Computed values

Task: estimate the LDA result for La2SnH (No. 129).
Answer: ρ_calc 6.83 g/cc, signed distance to the hull of all other phases (positive above) 6 meV/atom and total density of states (TDOS) at EF 0.99 per eV per atom

Task: estimate the r2SCAN+rVV10 result for PbBi3Sb6 (No. 160).
Answer: ρ_calc 8.01 g/cc, signed distance to the hull of all other phases (positive above) 31 meV/atom, atomisation energy per atom 2.74 eV/atom and total density of states (TDOS) at EF 0.35 per eV per atom

Q: What does r2SCAN give for Be7SiN6 (No. 25)?
A: The ρ_calc is 2.92 g/cc, the signed distance to the hull of all other phases (positive above) is 51 meV/atom and the atomisation energy per atom is 5.50 eV/atom.

Task: estimate the r2SCAN result for Na4Ga3Si3O12Br (P-43n).
Answer: ρ_calc 2.99 g/cc, signed distance to the hull of all other phases (positive above) -13 meV/atom and atomisation energy per atom 5.18 eV/atom

Task: estimate the rev-vdW-DF2 result for TlSrSb3Si2O13 (No. 162).
Answer: ρ_calc 4.90 g/cc

Task: estimate the r2SCAN result for LiBa2AlSi2 (No. 72).
Answer: ρ_calc 3.79 g/cc, signed distance to the hull of all other phases (positive above) -33 meV/atom, atomisation energy per atom 3.57 eV/atom and total density of states (TDOS) at EF 0.08 per eV per atom

Task: estimate the r2SCAN+rVV10 result for KPo4Te3 (No. 166).
Answer: ρ_calc 7.20 g/cc, signed distance to the hull of all other phases (positive above) 113 meV/atom, atomisation energy per atom 2.43 eV/atom and total density of states (TDOS) at EF 0.85 per eV per atom

Q: What does r2SCAN give for NaTh2Si6N11 (P4bm)?
A: The ρ_calc is 5.52 g/cc, the signed distance to the hull of all other phases (positive above) is 10 meV/atom and the atomisation energy per atom is 6.07 eV/atom.

Q: What does r2SCAN give for MgBe2N2 (No. 164)?
A: The ρ_calc is 3.09 g/cc, the signed distance to the hull of all other phases (positive above) is -93 meV/atom and the atomisation energy per atom is 4.99 eV/atom.

Q: What does r2SCAN give for BeW6O12 (No. 146)?
A: The ρ_calc is 9.35 g/cc, the signed distance to the hull of all other phases (positive above) is 19 meV/atom and the atomisation energy per atom is 6.63 eV/atom.

Task: estimate the r2SCAN+rVV10 result for KB3S5 (No. 1).
Answer: ρ_calc 2.13 g/cc and atomisation energy per atom 4.65 eV/atom

Task: estimate the r2SCAN result for CrTe (No. 194).
Answer: ρ_calc 6.30 g/cc, atomisation energy per atom 3.24 eV/atom and total density of states (TDOS) at EF 0.42 per eV per atom

Task: estimate the r2SCAN result for Ge3SiO8 (P-421m).
Answer: ρ_calc 5.78 g/cc, signed distance to the hull of all other phases (positive above) 52 meV/atom and atomisation energy per atom 5.28 eV/atom

Task: estimate the r2SCAN+rVV10 result for Bi8W7S14 (No. 143).
Answer: ρ_calc 7.84 g/cc, signed distance to the hull of all other phases (positive above) 46 meV/atom and atomisation energy per atom 4.83 eV/atom

Q: What does r2SCAN+U give for Zn2MnF6 (No. 87)?
A: The ρ_calc is 4.15 g/cc and the signed distance to the hull of all other phases (positive above) is 37 meV/atom.

Task: estimate the r2SCAN+rVV10 result for Cu3In (I4/mmm).
Answer: ρ_calc 9.31 g/cc, signed distance to the hull of all other phases (positive above) 43 meV/atom, atomisation energy per atom 3.76 eV/atom and total density of states (TDOS) at EF 0.26 per eV per atom